{"formula": "GaAlO3", "sg": "Pnma", "case": "temperature: 300", "xc": "HSE", "lattice thermal conductivity along c at 300 K by the Boltzmann equation in HSE06 [W/(m K)]": 15.67}
{"formula": "calcite-type aluminum orthoborate", "case": "temperature: 300", "xc": "HSE", "lattice thermal conductivity along c at 300 K by the Boltzmann equation in HSE06 [W/(m K)]": 40.62}
{"formula": "monoclinic Be₂Zn₇As₆", "sg": "P2₁", "case": "temperature: 300", "xc": "HSE", "lattice thermal conductivity along c at 300 K by the Boltzmann equation in HSE06 [W/(m K)]": 2.12}
{"formula": "Na2LiTaNb2O6", "sg": "P3m1", "case": "temperature: 300", "xc": "HSE", "lattice thermal conductivity along c at 300 K by the Boltzmann equation in HSE06 [W/(m K)]": 2.67}